Simulation summary

* PtPd3Sr4 (Pmm2): r2SCAN meta-GGA average QTAIM atomic volume of Sr 20.5 Å³, average QTAIM atomic volume of Pd 32.8 Å³, average QTAIM atomic volume of Pt 34.8 Å³
* MgAg2F4 (Cmmm): r2SCAN meta-GGA average QTAIM atomic volume of Ag 20.0 Å³, average QTAIM atomic volume of Mg 4.4 Å³, average QTAIM atomic volume of F 13.9 Å³
* Au6Sr5Ba (Cmmm): r2SCAN meta-GGA average QTAIM atomic volume of Ba 26.3 Å³, average QTAIM atomic volume of Sr 19.6 Å³, average QTAIM atomic volume of Au 35.8 Å³
* GaPdNb (P63/mmc): r2SCAN meta-GGA average QTAIM atomic volume of Nb 14.5 Å³, average QTAIM atomic volume of Pd 18.3 Å³, average QTAIM atomic volume of Ga 14.2 Å³
* Ag2La (Cmcm): r2SCAN meta-GGA average QTAIM atomic volume of La 23.2 Å³, average QTAIM atomic volume of Ag 23.3 Å³
* MgCsSbS3 (P21/m): r2SCAN+rVV10 average QTAIM atomic volume of Cs 37.5 Å³, average QTAIM atomic volume of Sb 22.9 Å³, average QTAIM atomic volume of Mg 6.2 Å³, average QTAIM atomic volume of S 34.7 Å³
* Sc2ZrPd4Ge4 (Immm): r2SCAN meta-GGA average QTAIM atomic volume of Sc 11.1 Å³, average QTAIM atomic volume of Zr 16.1 Å³, average QTAIM atomic volume of Pd 18.6 Å³, average QTAIM atomic volume of Ge 18.6 Å³
* Sn2Ni9Sb (P4/mmm): r2SCAN meta-GGA average QTAIM atomic volume of Ni 11.6 Å³, average QTAIM atomic volume of Sn 14.8 Å³, average QTAIM atomic volume of Sb 16.0 Å³